Calculated properties

The ligand transfer F* + CCl4 → Cl* + CFCl3, which hands Cl to a top Si atom (originally bonded to 3 O and 1 F) on a-SiO2 with 4.1 F/nm² (1.45 nm^2 surface supercell) was studied in HSE06-D3(BJ)//r²SCAN+rVV10 (remark: not checked against measurements; one patch of a glass that a learned potential made; the surface is metastable, as it has a lower form), where its energy of adsorption before the reaction step (negative if bound) equals -0.56 eV, its reaction energy at infinite separation of both reactants and products equals 0.28 eV, its reaction energy to the adsorbed products, referenced to the separated reactants, excluding desorption equals 0.11 eV and its energy to desorb the gaseous product equals 0.18 eV.
Within r²SCAN+rVV10, orthorhombic Pca2₁ Hf0.5Zr0.5O2 ((101) film under +1% biaxial strain, one quasirandom Hf16Zr16O64 supercell, lowest of the unconstrained polarization-reversal paths found, 32 f.u. reversed) (remark: not checked against measurements; its saddle is one of uniform reversal) is found to have a barrier height for polarization switching of 55.1 meV per formula unit.
Within HSE06 on r²SCAN geometries, an O atom (neighbours Ga at 1.89 Å (which has 3 O), Ga at 1.90 Å (5 O), Ga at 1.93 Å (5 O); 2.57 Å from the defect) at an O vacancy with one H 2.1 Å away (charge 0; as H on metal; the missing O was bonded to 3 Ga; the metals nearest to the vacant site are Ga at 1.7 Å, Ga at 2.2 Å, Ga at 2.4 Å, Ga at 3.2 Å and Ga at 3.4 Å) in amorphous ternary oxide containing indium and gallium in a mole ratio of 1 to 5 (remark: a learned potential made the glass; this form is never the stable one in HSE06) is found to have an integrated s spin density within the atom's PAW sphere of 0.008 electrons and a spin-up minus spin-down p occupancy of the atom's PAW sphere of 0.064 electrons.
Within r2SCAN, Cl on O's site in monoclinic ZrO2 (P21/c) (charge +3, on the O site with 3 Zr at 2.05 to 2.16 Å) (remark: metastable, as the same atoms form a lower defect) is found to have a mean Bader charge on 2 O atoms at 3.4 Å from the defect centre of -1.31 e, a net Bader charge of one oxygen atom located 3.5 Å from the centre of the defect of -1.31 e, a net Bader charge of one oxygen atom located 4.2 Å from the centre of the defect of -1.32 e and a net Bader charge of one oxygen atom located 4.3 Å from the centre of the defect of -1.33 e.